DFT results

ωB97M-V/SMD//B3LYP-D4 with 12 explicit outer waters and a learned potential's vibrations gives the aqueous conversion of [Al(OH)2(H2O)3]⁺ (trigonal bipyramidal, singlet) to [Al(OH)2(H2O)4]⁺ (octahedral, singlet) (liquid water as the balancing species) (remark: not checked against measurements; unsure by about 10 kJ/mol) a Gibbs energy change under standard-state conditions at 25 °C of 0.0 kJ/mol.
LC-ωPBE-D3(BJ)/SMD//B3LYP-D4 with no outer waters predicts that the aqueous conversion of [Pb(C5H7O2)(H2O)3]⁺ (roughly square pyramidal, singlet, ligand bound by 2 carbonyl O) to [Pb(C5H7O2)(H2O)2]⁺ (seesaw, singlet, ligand bound by 2 carbonyl O) (balanced by liquid water; ligand, in any protonation state: acetylacetonate) (remark: not checked against measurements) has a Gibbs energy change under standard-state conditions at 25 °C of -9.1 kJ/mol.
ωB97M-V/SMD//B3LYP-D4 with 12 explicit outer waters and a learned potential's vibrations predicts that the aqueous conversion of [AgCl3(H2O)]²⁻ (tetrahedral, singlet) to [AgCl3]²⁻ (trigonal planar, singlet) (balanced by liquid water) (remark: not checked against measurements; unsure by about 10 kJ/mol) has a Gibbs energy change under standard-state conditions at 25 °C of 25.0 kJ/mol.
r2SCAN-D4/SMD//B3LYP-D4 with no outer waters predicts that the aqueous conversion of [Hf(C4H3O6)(OH)(H2O)3] (capped octahedral, singlet, ligand bound by 1 alcohol O and 2 carboxyl O, protonated at alcohol O) to [Hf(C4H4O6)(OH)2(H2O)] (octahedral, singlet, ligand bound by 1 alcohol OH and 2 carboxyl O, protonated at alcohol O and coordinated alcohol O) (balanced by liquid water; ligand, in any protonation state: L-tartrate) (remark: not checked against measurements) has a Gibbs energy change under standard-state conditions at 25 °C of 1.2 kJ/mol.